Simulation summary

Al$_4$PtNi$_{15}$ (space group P4/mmm) / r²SCAN / elastic constant (C11) 281 GPa / elastic constant (C12) 166 GPa / elastic constant (C13) 167 GPa / elastic constant (C33) 281 GPa / elastic constant (C44) 140 GPa / elastic constant (C66) 146 GPa
AuMnF$_6$ (space group C2/c) / r2SCAN+U / sizes of spin moments (with spin-orbit coupling, Mn) 2.59 μB / sizes of spin moments (with spin-orbit coupling, Au) 0.50 μB